Calculated properties

Within rev-vdW-DF2, the AlH(CH3)2 + TiI4 → AlH(CH3)2I + TiI3 reaction with all species adsorbed on Al-terminated Al3Ti(110) is found to have a Ti–I distance in the transition state, breaking bond of 3.84 Å, an Al-I bond length in the transition state (forming bond) of 3.15 Å, a transition-state imaginary-mode wavenumber with immobile slab atoms, sign dropped of 21 cm^-1, a q_Bader(ads) at the TS of -1.79 e and a zero-point energy contribution to the forward activation barrier of -0.02 eV.